Computed values

CH3F adsorbed on the Al/Co-terminated CoAl(110) surface by detailed balance with unit sticking on optB88-vdW//rev-vdW-DF2 (remark: the same calculation in rev-vdW-DF2 missed its lab check on binding energies) -> desorption rate constant at 200 °C, log10(k/s⁻¹) 11.9, desorption rate constant at 300 °C, log10(k/s⁻¹) 12.1, desorption rate constant at 400 °C, log10(k/s⁻¹) 12.3
amorphous In-Ga-Zn oxide (In:Ga:Zn = 4:2:3), Ga atom (bonded to 4 O; 3.33 Å from the defect) at interstitial H (charge +1; as a hydroxyl; nearest metals Zn at 2.5 Å, In at 2.6 Å, In at 2.9 Å, In at 3.1 Å and Ga at 3.2 Å) by LAK on r2SCAN geometries (remark: such values missed their lab check; a learned potential made the glass) -> nuclear quadrupole coupling constant C_Q of ⁷¹Ga 16.9 MHz
C49 zirconium disilicide by r2SCAN (remark: not checked against measurements) -> open Fermi surface sheets as a percentage of total Fermi surface area 85 %, closed electron pocket share of the Fermi surface area 15 %
SiF4(ads) → SiF3(ads) + F(ads) on tetragonal MoSi2(112) (Si termination, Si precoverage 7.3 nm⁻²), 1.24 nm² cell by optB88-vdW//rev-vdW-DF2 (remark: the same calculation in rev-vdW-DF2 missed its lab check on clean surfaces' barriers; the surface itself rearranges; the layer rearranges into a lower form than its reference; the search may have missed a lower arrangement of the layer) -> reverse activation barrier from the separately adsorbed products 1.18 eV
copper (Fm-3m, No. 225), substitutional platinum impurity, 108-site supercell by r2SCAN -> QTAIM atomic charge q(Pt) -0.74 e, shortest platinum-copper distance 2.57 Å, distance of the platinum atom from its nominal lattice position 0.00 Å, Pt coordination number (CN) 12, defect relaxation volume 5.1 Å³, one-third of the trace of the elastic dipole tensor 5.2 eV
bixbyite In2O3 (Ia-3), Ga on In's site next to a vacancy of In, charge 0, spin 1/2, on the In site with 6 O at a mean 2.19 Å and the In site with 6 O at a mean 2.19 Å, about C1 symmetry, nucleus: In with 6 O at 2.13 to 2.45 Å, 2.45 Å from the atom with the most spin by HSE06 (remark: the isotropic part lacks core polarization) -> A(¹¹⁵In) principal value (smallest in magnitude) -30.8 MHz, principal ¹¹⁵In hyperfine coupling constant of intermediate magnitude -32.3 MHz, largest-magnitude principal value of the ¹¹⁵In hyperfine tensor -32.9 MHz
S substituting for Ru at the Σ3 (112)[1-10] symmetric tilt grain boundary in CsCl-type RuAl, 4.59 solute atoms per nm² by PBEsol + Landauer transport (remark: the same calculation in r2SCAN missed its lab check on pure metals' clean boundaries; the solute changed the boundary's structure; may not be converged) -> ΔγGB (specific resistance change from the clean GB) 1.27 fΩ m², AR 1.90 fΩ m², mean reflection coefficient for electrons 72.2 %, specific Landauer conductance (per unit area) 0.3806 ×10¹⁵ S/m²
wurtzite AlN with Mg on 8.33% of the cation sites and Si on 8.33% of the cation sites, (0001) film at +3% biaxial strain, one quasi-random Al40Mg4Si4N48 cell by r2SCAN+rVV10 (remark: not checked against measurements) -> static dielectric constant perpendicular to c at fixed strain 8.59, static relative permittivity εr along c at constant strain 9.95
additional O atom in a-Ru70Ta30, in one cell, at the most stable site, with nearby atoms Ta 2.10, Ta 2.16, Ta 2.16, Ta 2.18, Ru 2.28 Å away, without zero-point energy by r2SCAN (remark: not checked against measurements; a most stable site has a host atom moved to another place, and a lower one may have been missed; a learned potential made the glass) -> solution energy Es per dissolved atom at the energetically preferred site, from O2 gas (spin S = 1) -2.84 eV
a-HfO2 (6.7 OH/nm²), tricarbonyl(trimethylenemethane)ruthenium adsorbed on a full inhibitor layer of (dimethylamino)trimethylsilane (bound by SiMe3(NMe2) + H* → SiC3H9* + C2H7N; 2.5 per nm²), 1.19 nm² cell by optB88-vdW//r2SCAN+rVV10 (remark: not checked against measurements; one patch of a glass that a learned potential made) -> energy of molecular adsorption, with negative values meaning bound -0.90 eV
Cl at an interstitial site in amorphous In-Ga-Zn oxide (In:Ga:Zn = 2:1:1 at. ratio), at a site where it rests at charge -1 as a chloride ion, with Cl bonded to Zn at 2.53 Å, Ga at 2.58 Å, In at 2.68 Å, Fermi level at the conduction band minimum, against ½Cl2 by DD-PBE0 (remark: a learned potential made the glass; not checked against measurements; one site in one model) -> defect formation energy, q = -1 -0.69 eV
amorphous Ga-Zn oxide (Ga:Zn = 1:5), Ga atom (bonded to 4 O; 3.69 Å from the defect) at an O vacancy holding two H (charge 0; as two H on metals; the missing O was bonded to 2 Ga and 1 Zn; nearest metals Ga at 1.7 Å, Zn at 1.9 Å, Ga at 2.9 Å, Zn at 3.4 Å and Zn at 3.6 Å) by LAK on r2SCAN geometries (remark: such values missed their lab check; a learned potential made the glass; includes a lasting rearrangement of the glass) -> nuclear quadrupole coupling constant C_Q of ⁷¹Ga 20.6 MHz
gaseous GeH(OMe), name: hydrido(methoxo)germanium by ωB97X-D3(BJ) -> zero-point vibrational energy 1.322 eV, harmonic wavenumber of the lowest-frequency vibration 132 cm^-1, max. harmonic vib. freq. 3115 cm^-1
aqueous [Ni(CH4N2S)(H2O)5]²⁺, octahedral, triplet, ligand bound by 1 S; ligand, in any protonation state: thiourea by ωB97M-V/SMD//B3LYP-D4 with no outer waters -> energy of the highest occupied molecular orbital -9.170 eV, E(LUMO) (may correspond to a diffuse state) 0.379 eV, implicit solvation energy -844.3 kJ mol⁻¹, electric dipole moment μ (centre-of-mass origin) 7.33 D
CH2CH* → C2H2* + H* on N/Ti-terminated TiN(100) by harmonic transition-state theory on optB88-vdW//rev-vdW-DF2 (remark: the same calculation in rev-vdW-DF2 missed its lab check on barriers) -> log10 of the forward rate coefficient in s⁻¹ at 200 °C -5.0, log10 of the forward rate coefficient in s⁻¹ at 300 °C -2.1, log10 of the forward rate coefficient in s⁻¹ at 400 °C -0.1, log10 of the reverse rate constant in s⁻¹ at 300 °C, per site at unit coverages 10.5
short-circuited TiB2/wz-AlN/TiB2 heterostructure (Ti-terminated electrodes, all layers (0001)-oriented), 8 cation planes thick, AlB2-type TiB2 strained to fit the film, abrupt single-domain model, planes counted from the interface that the polarization points away from by r2SCAN+rVV10 (remark: not checked against measurements) -> polar cation–anion off-centring along the film normal in cation layer 7 0.62 Å, polar cation–anion off-centring along the film normal in cation layer 8 0.64 Å
non-crystalline InGaZnO4, O atom (bonded to 1 In, 1 Ga and 2 Zn at 1.88 to 2.14 Å), defect-free, quenched sample 6 by HSE06 on r2SCAN geometries (remark: such values missed their lab check; a learned potential made the glass) -> NQCC C_Q for ¹⁷O 2.32 MHz
vapor-phase ligand metathesis of AlCl3 with AlH(CH3)2 giving AlHCl2 and Al(CH3)2Cl by ωB97X-D3(BJ) -> entropy change of the reaction at 298 K and 1 bar 7.4 J/(mol K), ΔZPVE from reactants to products 1.6 kJ mol⁻¹
gaseous Co(CO)2, name: dicarbonylcobalt by B2GP-PLYP-D3(BJ)//ωB97X-D3(BJ) (remark: not checked against measurements; the double hybrid and the other functionals disagree; a ground state's spin is unsure; spin-contaminated) -> anion vertical detachment energy -0.36 eV
electron-impact polar dissociation of AlI gas to I⁻ + Al⁺ by ωB97M-V//ωB97X-D3(BJ) (remark: not checked against measurements) -> thermodynamic threshold energy at 0 K 6.43 eV
a-Ga-Zn-O (cation ratio Ga:Zn = 2:1), Ga atom (bonded to 5 O; 3.57 Å from the defect) at interstitial H (charge -1; as a hydroxyl; nearest metals Ga at 2.5 Å, Ga at 2.5 Å, Zn at 2.9 Å, Ga at 3.0 Å and Ga at 3.2 Å) by LAK on r2SCAN geometries (remark: such values missed their lab check; a learned potential made the glass; metals trap two of the electrons, and in HSE06 such forms are almost never as stable as charge +1; includes a lasting rearrangement of the glass) -> nuclear quadrupole coupling constant C_Q of ⁷¹Ga 16.0 MHz
reaction Ni(acac)2(g) + SiH3CH3(g) → NiSi(s) + 1/2 CH2CCHCCH(g) + 3/2 CH3CCH(g) + 4 CO(g) + 6 H2(g), acac: acetylacetonate by RPBE//rev-vdW-DF2 (remark: this method missed its lab check, putting depositions too far uphill) -> reaction energy (electronic) 9.04 eV, thermodynamic driving force as ΔG of reaction at 200 °C, each gas at 1 bar 0.78 eV, thermodynamic driving force as ΔG of reaction at 300 °C, each gas at 1 bar -0.65 eV, thermodynamic driving force as ΔG of reaction at 400 °C, each gas at 1 bar -2.08 eV
LaAl2 (Fd-3m, No. 227), interstitial aluminum by RPBE + transition-state theory with r2SCAN vibrations (remark: the same calculation in r2SCAN missed its lab check on diffusion in compounds; the barrier is too low for transition-state theory) -> log10 of the defect diffusion coefficient in cm²/s at 300 °C -3.8
the reaction SiCl* → Cl* + Si* on Ir(111) by harmonic transition-state theory on RPBE//rev-vdW-DF2 -> log10 of the forward rate coefficient in s⁻¹ at 200 °C 0.0, log10 of the forward rate coefficient in s⁻¹ at 300 °C 2.2, log10 of the forward rate coefficient in s⁻¹ at 400 °C 3.8, log10 of the reverse rate constant in s⁻¹ at 300 °C, per site at unit coverages 10.7